Computed values

crystal, case, theory, remark, result
amorphous In-Ga-Zn-O (In:Ga:Zn = 3:1:2), "O atom (neighbours Zn at 1.96 Å (which has 4 O), Zn at 2.06 Å (4 O), In at 2.11 Å (6 O), In at 2.13 Å (5 O)), pristine, quenched model 4, 1 eV broadening, energies calibrated against the measured ZnO peak", r2SCAN with half a core hole, not checked against measurements; a learned potential made the glass, peak cross-section of the O K-edge absorption (1st of 3 peaks) 1.37 Mb; peak cross-section of the O K-edge absorption (2nd of 3 peaks) 0.78 Mb; peak cross-section of the O K-edge absorption (3rd of 3 peaks) 0.57 Mb
amorphous InGaZnO4, "O atom (neighbours Ga at 1.85 Å (which has 4 O), Zn at 1.87 Å (3 O), In at 2.27 Å (6 O), In at 2.39 Å (6 O); 3.02 Å from the defect) at an O vacancy (charge 0; the missing O was bonded to 2 Ga and 1 Zn; nearest metals Ga at 1.6 Å, Ga at 1.6 Å, Zn at 2.0 Å, Zn at 3.8 Å and In at 3.8 Å), broadening = 1 eV, energy calibrated to expt. ZnO peak", r2SCAN with half a core hole, not checked against measurements; a learned potential made the glass, peak cross-section of the O K-edge absorption (1st of 4 peaks) 1.08 Mb; peak cross-section of the O K-edge absorption (2nd of 4 peaks) 0.98 Mb; peak cross-section of the O K-edge absorption (3rd of 4 peaks) 0.43 Mb; peak cross-section of the O K-edge absorption (4th of 4 peaks) 0.44 Mb
amorphous indium zinc oxide with an atomic In:Zn ratio of 1:3, "O atom (neighbours Zn at 1.94 Å (which has 4 O), Zn at 2.02 Å (5 O), Zn at 2.03 Å (4 O), Zn at 2.07 Å (4 O)), pristine, quenched model 2, 1 eV broadening, energies calibrated against the measured ZnO peak", r2SCAN with half a core hole, not checked against measurements; a learned potential made the glass, peak cross-section of the O K-edge absorption (1st of 3 peaks) 1.45 Mb; peak cross-section of the O K-edge absorption (2nd of 3 peaks) 0.93 Mb; peak cross-section of the O K-edge absorption (3rd of 3 peaks) 0.56 Mb
amorphous indium gallium oxide with an atomic In:Ga ratio of 1:1, "O atom (neighbours Ga at 1.83 Å (which has 4 O), In at 2.14 Å (4 O), In at 2.17 Å (6 O); 2.18 Å from the defect) at an O vacancy (charge +2; the missing O was bonded to 1 In and 2 Ga; nearest metals Ga at 2.3 Å, Ga at 2.3 Å, Ga at 2.6 Å, Ga at 2.8 Å and In at 3.1 Å), broadening = 1 eV, energy calibrated to expt. ZnO peak", r2SCAN with half a core hole, not checked against measurements; a learned potential made the glass, peak cross-section of the O K-edge absorption (1st of 5 peaks) 1.00 Mb; peak cross-section of the O K-edge absorption (2nd of 5 peaks) 0.98 Mb; peak cross-section of the O K-edge absorption (3rd of 5 peaks) 1.01 Mb; peak cross-section of the O K-edge absorption (4th of 5 peaks) 0.78 Mb; peak cross-section of the O K-edge absorption (5th of 5 peaks) 0.47 Mb
amorphous indium zinc oxide with an atomic In:Zn ratio of 1:1, "O atom (neighbours Zn at 1.92 Å (which has 4 O), Zn at 1.92 Å (4 O), In at 2.24 Å (5 O), In at 2.44 Å (6 O)), pristine, quenched model 2, 1 eV broadening, energies calibrated against the measured ZnO peak", LAK with a full core hole on r2SCAN geometries, not checked against measurements; a learned potential made the glass, peak cross-section of the O K-edge absorption (1st of 3 peaks) 0.94 Mb; peak cross-section of the O K-edge absorption (2nd of 3 peaks) 0.97 Mb; peak cross-section of the O K-edge absorption (3rd of 3 peaks) 0.44 Mb
amorphous In2O3, "O atom (of a hydroxyl; neighbours In at 2.14 Å (which has 6 O), In at 2.17 Å (6 O), In at 2.20 Å (5 O); H at 1.044 Å; 1.04 Å from the defect) at interstitial H (charge +1; as a hydroxyl; nearest metals In at 2.5 Å, In at 2.6 Å, In at 2.7 Å, In at 2.7 Å and In at 2.7 Å), broadening = 1 eV, energy calibrated to expt. ZnO peak", r2SCAN with a full core hole, not checked against measurements; a learned potential made the glass, peak cross-section of the O K-edge absorption (1st of 2 peaks) 0.69 Mb; peak cross-section of the O K-edge absorption (2nd of 2 peaks) 1.56 Mb
amorphous In-Ga-Zn-O (In:Ga:Zn = 3:1:1), "O atom (neighbours Ga at 1.89 Å (which has 4 O), Zn at 1.91 Å (5 O), In at 2.11 Å (5 O), In at 2.29 Å (5 O)), pristine, quenched model 4, 1 eV broadening, energies calibrated against the measured ZnO peak", r2SCAN with a full core hole, not checked against measurements; a learned potential made the glass, peak cross-section of the O K-edge absorption (the only peak) 1.33 Mb
amorphous In-Ga-Zn-O (In:Ga:Zn = 10:1:1), "O atom (neighbours In at 2.08 Å (which has 6 O), In at 2.12 Å (5 O), In at 2.17 Å (5 O)), pristine, quenched model 4, 1 eV broadening, energies calibrated against the measured ZnO peak", LAK with a full core hole on r2SCAN geometries, not checked against measurements; a learned potential made the glass, peak cross-section of the O K-edge absorption (1st of 5 peaks) 1.06 Mb; peak cross-section of the O K-edge absorption (2nd of 5 peaks) 0.55 Mb; peak cross-section of the O K-edge absorption (3rd of 5 peaks) 0.57 Mb; peak cross-section of the O K-edge absorption (4th of 5 peaks) 0.54 Mb; peak cross-section of the O K-edge absorption (5th of 5 peaks) 0.48 Mb
amorphous indium gallium oxide with an atomic In:Ga ratio of 3:1, "O atom (neighbours In at 2.12 Å (which has 6 O), In at 2.17 Å (5 O), In at 2.26 Å (6 O), In at 2.27 Å (5 O); 2.76 Å from the defect) at an O vacancy (charge +2; the missing O was bonded to 2 In and 1 Ga; nearest metals In at 2.4 Å, In at 2.5 Å, Ga at 3.0 Å, In at 3.2 Å and Ga at 3.4 Å), broadening = 1 eV, energy calibrated to expt. ZnO peak", LAK with a full core hole on r2SCAN geometries, not checked against measurements; a learned potential made the glass, peak cross-section of the O K-edge absorption (1st of 2 peaks) 1.16 Mb; peak cross-section of the O K-edge absorption (2nd of 2 peaks) 0.88 Mb
amorphous In-Ga-Zn oxide (In:Ga:Zn = 1:3:6), "O atom (of a hydroxyl; neighbours Ga at 1.89 Å (which has 4 O), Zn at 2.00 Å (4 O); H at 0.969 Å; 0.97 Å from the defect) at interstitial H (charge +1; as a hydroxyl; nearest metals Ga at 2.4 Å, Zn at 2.4 Å, Ga at 2.6 Å, In at 2.9 Å and Ga at 3.1 Å), 1 eV broadening, energy scale calibrated to ZnO's measured peak", LAK with a full core hole on r2SCAN geometries, not checked against measurements; a learned potential made the glass, peak cross-section of the O K-edge absorption (1st of 2 peaks) 1.25 Mb; peak cross-section of the O K-edge absorption (2nd of 2 peaks) 1.07 Mb
amorphous In-Ga-Zn oxide (In:Ga:Zn = 2:1:1), "O atom (neighbours In at 2.01 Å (which has 4 O), In at 2.09 Å (5 O), In at 2.12 Å (5 O)), defect-free, quenched sample 1, 1 eV broadening, energy scale calibrated to ZnO's measured peak", r2SCAN with half a core hole, not checked against measurements; a learned potential made the glass, peak cross-section of the O K-edge absorption (1st of 3 peaks) 0.86 Mb; peak cross-section of the O K-edge absorption (2nd of 3 peaks) 0.75 Mb; peak cross-section of the O K-edge absorption (3rd of 3 peaks) 0.98 Mb
amorphous In-Ga-Zn oxide (In:Ga:Zn = 5:1:6), "O atom (neighbours In at 2.06 Å (which has 6 O), In at 2.07 Å (5 O), Zn at 2.25 Å (5 O), In at 2.27 Å (6 O)), defect-free, quenched sample 1, 1 eV broadening, energy scale calibrated to ZnO's measured peak", r2SCAN with a full core hole, not checked against measurements; a learned potential made the glass, peak cross-section of the O K-edge absorption (1st of 3 peaks) 0.99 Mb; peak cross-section of the O K-edge absorption (2nd of 3 peaks) 0.95 Mb; peak cross-section of the O K-edge absorption (3rd of 3 peaks) 0.95 Mb
amorphous In-Ga-Zn oxide (In:Ga:Zn = 5:1:3), "O atom (neighbours Zn at 1.99 Å (which has 4 O), In at 2.13 Å (6 O), In at 2.21 Å (5 O), In at 2.31 Å (6 O)), defect-free, quenched sample 2, 1 eV broadening, energy scale calibrated to ZnO's measured peak", LAK with a full core hole on r2SCAN geometries, not checked against measurements; a learned potential made the glass, peak cross-section of the O K-edge absorption (1st of 2 peaks) 1.02 Mb; peak cross-section of the O K-edge absorption (2nd of 2 peaks) 0.81 Mb
amorphous In-Ga-Zn-O (In:Ga:Zn = 1:1:4), "O atom (neighbours Zn at 1.95 Å (which has 4 O), In at 2.11 Å (5 O), In at 2.18 Å (5 O), Zn at 2.21 Å (5 O); 2.82 Å from the defect) at an O vacancy (charge +2; the missing O was bonded to 1 In and 3 Zn; nearest metals Zn at 2.4 Å, Zn at 2.4 Å, Zn at 2.4 Å, In at 2.6 Å and Zn at 3.1 Å), broadening = 1 eV, energy calibrated to expt. ZnO peak", r2SCAN with a full core hole, not checked against measurements; a learned potential made the glass; includes a lasting rearrangement of the glass, peak cross-section of the O K-edge absorption (1st of 4 peaks) 0.77 Mb; peak cross-section of the O K-edge absorption (2nd of 4 peaks) 0.88 Mb; peak cross-section of the O K-edge absorption (3rd of 4 peaks) 0.46 Mb; peak cross-section of the O K-edge absorption (4th of 4 peaks) 0.35 Mb
amorphous In-Ga-Zn-O (In:Ga:Zn = 1:3:2), "O atom (neighbours Zn at 1.85 Å (which has 4 O), Ga at 1.85 Å (4 O), Ga at 1.88 Å (4 O)), pristine, quenched model 4, 1 eV broadening, energies calibrated against the measured ZnO peak", r2SCAN with a full core hole, not checked against measurements; a learned potential made the glass, peak cross-section of the O K-edge absorption (1st of 2 peaks) 1.21 Mb; peak cross-section of the O K-edge absorption (2nd of 2 peaks) 0.43 Mb
amorphous In-Ga-Zn-O (In:Ga:Zn = 1:2:1), "O atom (neighbours Ga at 1.84 Å (which has 4 O), Ga at 1.89 Å (4 O), In at 2.17 Å (5 O); 2.66 Å from the defect) at an O vacancy (charge 0; the missing O was bonded to 3 Ga; nearest metals Ga at 1.6 Å, Ga at 1.6 Å, Ga at 2.4 Å, Ga at 3.2 Å and Zn at 3.4 Å), broadening = 1 eV, energy calibrated to expt. ZnO peak", r2SCAN with a full core hole, not checked against measurements; a learned potential made the glass, peak cross-section of the O K-edge absorption (1st of 5 peaks) 1.03 Mb; peak cross-section of the O K-edge absorption (2nd of 5 peaks) 0.80 Mb; peak cross-section of the O K-edge absorption (3rd of 5 peaks) 0.90 Mb; peak cross-section of the O K-edge absorption (4th of 5 peaks) 0.74 Mb; peak cross-section of the O K-edge absorption (5th of 5 peaks) 0.39 Mb
amorphous In-Ga-Zn-O (In:Ga:Zn = 4:1:1), "O atom (neighbours In at 2.09 Å (which has 4 O), Zn at 2.22 Å (5 O), In at 2.22 Å (5 O), In at 2.28 Å (6 O)), pristine, quenched model 4, 1 eV broadening, energies calibrated against the measured ZnO peak", LAK with a full core hole on r2SCAN geometries, not checked against measurements; a learned potential made the glass, peak cross-section of the O K-edge absorption (1st of 2 peaks) 1.20 Mb; peak cross-section of the O K-edge absorption (2nd of 2 peaks) 0.33 Mb
amorphous In-Ga-Zn oxide (In:Ga:Zn = 4:2:3), "O atom (of a hydroxyl; neighbours Zn at 2.02 Å (which has 4 O), In at 2.29 Å (6 O), Zn at 2.32 Å (5 O); H at 0.970 Å; 0.97 Å from the defect) at interstitial H (charge +1; as a hydroxyl; nearest metals Zn at 2.3 Å, Zn at 2.6 Å, Zn at 2.7 Å, In at 2.8 Å and In at 2.8 Å), 1 eV broadening, energy scale calibrated to ZnO's measured peak", LAK with a full core hole on r2SCAN geometries, not checked against measurements; a learned potential made the glass, peak cross-section of the O K-edge absorption (1st of 3 peaks) 1.39 Mb; peak cross-section of the O K-edge absorption (2nd of 3 peaks) 0.72 Mb; peak cross-section of the O K-edge absorption (3rd of 3 peaks) 0.47 Mb
amorphous In-Ga-Zn-O (In:Ga:Zn = 1:1:2), "O atom (neighbours Zn at 1.91 Å (which has 4 O), In at 2.05 Å (5 O), In at 2.26 Å (6 O)), pristine, quenched model 1, 1 eV broadening, energies calibrated against the measured ZnO peak", LAK with a full core hole on r2SCAN geometries, not checked against measurements; a learned potential made the glass, peak cross-section of the O K-edge absorption (1st of 4 peaks) 0.76 Mb; peak cross-section of the O K-edge absorption (2nd of 4 peaks) 0.76 Mb; peak cross-section of the O K-edge absorption (3rd of 4 peaks) 0.59 Mb; peak cross-section of the O K-edge absorption (4th of 4 peaks) 0.42 Mb